Simulation summary

Crystal  Case  Functional  Remark  Hydrogen binding energy with respect to interstitial H 4.9 Å into amorphous In$_2$O$_3$ (positive = bound), Fermi level at the valence-band maximum of amorphous In$_2$O$_3$ [eV]  Binding energy of H relative to interstitial H at 4.9 Å into the amorphous In$_2$O$_3$, positive for bound, E$_F$ at the a-In$_2$O$_3$ midgap [eV]  E$_b$(H) referenced to H interstitial 4.9 Å inside a-In$_2$O$_3$, bound > 0, E$_F$ = E$_C$ of a-In$_2$O$_3$ [eV]
substitutional Si on an In site with added H near the amorphous HfO$_2$/amorphous In$_2$O$_3$ interface  depth in a-In$_2$O$_3$ = 3.1 Å, relative to interface 1  DFT-r2SCAN  one site in one model; includes a wider rearrangement of the stack; not checked against measurements  -0.25  -0.35  -0.43